MgCd2ZnO4 [Imma] / r2SCAN + spin-orbit coupling (remark: The undoped crystal's own electrons and holes change the coefficient by 10 μV/K or more up to 10¹⁸ per cm³ at 900 K, and the second set's often at heavier doping and lower temperature too. Those values hang on the gap, and on giving electrons and holes the same relaxation time. r2SCAN usually makes a gap too narrow. HSE06 gives these bands a gap of 1.92 eV) / intrinsic Saa(600 K) -489 μV K⁻¹ / intrinsic Saa(900 K) -299 μV K⁻¹ / undoped thermopower at 600 K with ∇T along b -545 μV K⁻¹ / undoped thermopower at 900 K with ∇T along b -328 μV K⁻¹ / Seebeck coefficient along c at zero doping and T = 600 K -415 μV K⁻¹ / Seebeck coefficient along c at zero doping and T = 900 K -273 μV K⁻¹